Simulation summary

compound, symmetry, system, method, result
Y2NiSiO6, I41/acd, -, r2SCAN+U, maximum magnetic moment on an individual atom 1.69 Bohr magnetons; net magnetization 0.00 T; E(lowest non-FM order) − E(FM) -2 meV per magnetic atom
rhombohedral Bi2 Hf3 Ta3, "R32, #155", (10-14) face, r2SCAN meta-GGA, E_vac − E_F 3.6 eV
triclinic Mo1 O3 Sn1, "P-1, #2", -, r2SCAN+rVV10, average volume per atom 15 Å^3/atom
SnMoO4, C2, -, r2SCAN meta-GGA, bulk modulus B 10 GPa